Calculated properties

Formula & Space group & Method & Result \\
\hline
FeCo$_2$PdB$_4$ & P$\bar{1}$, No. 2 & DFT (PBEsol) & ρ 8.190 g/cc; avg. NN distance r$_{NN}$ 1.947 Å; a 3.986 Å; b-axis length 5.316 Å; length of lattice vector c 6.195 Å; average distance between Pd and its 7 nearest neighbours 2.218 Å \\
Sc$_4$Cu$_4$Al$_4$In$_3$Sn & Immm, No. 71 & DFT (r2SCAN) & ρ 5.864 g/cc; avg. NN distance r$_{NN}$ 2.902 Å; a 8.242 Å; b-axis length 8.274 Å; length of lattice vector c 8.348 Å; average distance between Sn and its 12 nearest neighbours 2.941 Å \\